1. Li2CdGe (110) surface (Fm-3m), slab thickness = 4.5 Å: DFT (r2SCAN) (remark: doubtful) WF 3.53 eV
2. MgCu2Zn4 (0001) surface (R-3m), slab thickness = 12.4 Å: r2SCAN+rVV10 WF 3.98 eV
3. Sc4FeBi (001) surface (C2/c), slab thickness = 7.7 Å: mBEEF WF 3.39 eV
4. PtCu4 (110) surface (I4/mmm), slab thickness = 5.8 Å: hybrid DFT (HSE06) WF 4.93 eV
5. Pt3Ni4 (R3m), (11-20) surface, 4.0 Å film: DFT (r2SCAN) WF 4.61 eV
6. WIrCo2, (010) film, ~9 Å slab cut parallel to {10-10} of the hexagonal parent structure, with Ru occupying the outermost Ir sites: hybrid DFT (HSE06) (remark: doubtful) WF 4.91 eV
7. BaPdP (P-6m2), (11-20) surface, 10.4 Å film: r2SCAN+SOC WF 3.08 eV
8. TaNi4P2 (P42/mnm), (001) surface, 7.0 Å film: GAM WF 4.59 eV
9. TiW2AgAl5 (010) surface (Fmm2), slab thickness = 20.2 Å: WC WF 4.31 eV
10. Sc5PtAu4 (101) surface (P4/mmm), slab thickness = 13.2 Å: DFT (r2SCAN) WF 3.53 eV
11. La5NS4 (100) surface (I4/mmm), slab thickness = 8.1 Å: hybrid DFT (HSE06) WF 2.63 eV
12. CaAg2Sn (001) surface (Pmmn), slab thickness = 10.6 Å: v2-sregTM WF 3.39 eV